Computed values

Within r2SCAN+rVV10 shifted to the HSE06 gap, Al2 Cl8 Rb1 Tl1 (space group R3̄, rhombohedral) is found to have a direct-transition absorption onset at α = 1 × 10⁴ cm⁻¹ of 5.98 eV, a computed absorption onset relative to the band gap of 0.05 eV, a direct-transition absorption onset at α = 10 × 10⁴ cm⁻¹ of 6.47 eV, an absorption coefficient at 589 nm from direct transitions of 0.00 per μm and an ideal solar cell efficiency η (thickness L = 0.5 μm, direct absorption) of 0.0 %.
Within r2SCAN+rVV10 shifted to the HSE06 gap, C₆H₆N₄S₂ (space group P2₁/c, monoclinic) is found to have a direct-transition absorption onset at α = 1 × 10⁴ cm⁻¹ of 3.62 eV, a computed absorption onset relative to the band gap of 0.00 eV, a direct-transition absorption onset at α = 10 × 10⁴ cm⁻¹ of 3.64 eV, an absorption coefficient at 589 nm from direct transitions of 0.00 per μm and an ideal solar cell efficiency η (thickness L = 0.5 μm, direct absorption) of 0.8 %.
Within r2SCAN+rVV10 shifted to the HSE06 gap, C₁₃H₁₇NO₃S₃ (space group P1̄, triclinic) is found to have a direct-transition absorption onset at α = 1 × 10⁴ cm⁻¹ of 4.01 eV, a computed absorption onset relative to the band gap of 0.42 eV, a direct-transition absorption onset at α = 10 × 10⁴ cm⁻¹ of 5.32 eV, an absorption coefficient at 589 nm from direct transitions of 0.00 per μm and an ideal solar cell efficiency η (thickness L = 0.5 μm, direct absorption) of 0.3 %.
C₅H₁₂O₄ (space group I4̄, tetragonal) was studied in r2SCAN+rVV10 shifted to the HSE06 gap, where its direct-transition absorption onset at α = 1 × 10⁴ cm⁻¹ equals 7.35 eV, its computed absorption onset relative to the band gap equals 0.42 eV, its direct-transition absorption onset at α = 10 × 10⁴ cm⁻¹ equals 8.74 eV, its absorption coefficient at 589 nm from direct transitions equals 0.00 per μm and its ideal solar cell efficiency η (thickness L = 0.5 μm, direct absorption) equals 0.0 %.